- rhombohedral Cd2HfGeO6 (R3), at 4 GPa: DFT (PBEsol) lattice parameter along the a axis 5.374 angstrom, density ρ 8.467 g/cm³, mean distance to the closest neighbouring atom 1.969 angstrom, average nearest-neighbor distance at the 3-coordinate Cd site 2.175 angstrom
- Ni4Si2P (Pnma): DFT (PBE) lattice parameter along the a axis 4.927 angstrom, b 3.702 angstrom, lattice constant c 17.72 angstrom
- tetragonal MgSnGe2O4 (I4mm), at 2 GPa: rev-vdW-DF2 lattice parameter along the a axis 3.705 angstrom, lattice constant c 17.41 angstrom, density ρ 4.897 g/cm³, mean distance to the closest neighbouring atom 2.047 angstrom, distance from magnesium to the closest atom in its first coordination shell 1.959 angstrom, longest Mg–neighbour distance in the first coordination sphere 1.959 angstrom
- hexagonal WMoS2Se2 (P-6m2), uniaxial [1-100] strain of +1%: PBE+D3(BJ) lattice parameter along the a axis 3.233 angstrom, lattice constant c 12.44 angstrom, density ρ 7.443 g/cm³, mean distance to the closest neighbouring atom 2.467 angstrom, distance from sulfur to the closest atom in its first coordination shell 2.420 angstrom, longest S–neighbour distance in the first coordination sphere 2.428 angstrom
- rhombohedral InGa3O6 (indium gallium oxide) (R3): DFT (PBE) lattice parameter along the a axis 5.189 angstrom, lattice constant c 13.88 angstrom, density ρ 6.462 g/cm³, mean distance to the closest neighbouring atom 1.975 angstrom
- MoSeTe (P-3m1): PBE+D3(BJ) lattice parameter along the a axis 3.386 angstrom, lattice constant c 13.22 angstrom, density ρ 7.651 g/cm³, mean distance to the closest neighbouring atom 2.597 angstrom, distance from molybdenum to the closest atom in its first coordination shell 2.541 angstrom, longest Mo–neighbour distance in the first coordination sphere 2.708 angstrom
- orthorhombic intermetallic WMo (Cmmm), +2% isotropic strain within the (001) plane: DFT (PBE) lattice parameter along the a axis 3.236 angstrom, b 4.582 angstrom, lattice constant c 13.22 angstrom, density ρ 14.23 g/cm³, mean distance to the closest neighbouring atom 2.729 angstrom, distance from molybdenum to the closest atom in its first coordination shell 2.721 angstrom
- chalcopyrite copper indium diselenide, uniaxial [110] strain of +1.5%: DFT (PBE) lattice parameter along the a axis 5.918 angstrom, lattice constant c 11.70 angstrom, density ρ 5.451 g/cm³, mean distance to the closest neighbouring atom 2.502 angstrom, distance from selenium to the closest atom in its first coordination shell 2.450 angstrom, longest Se–neighbour distance in the first coordination sphere 2.666 angstrom; vs experimental value: unstrained CuInSe2 (chalcopyrite, I-42d): a = 5.8, c = 11.5 Å, density = 5.77 g/cm³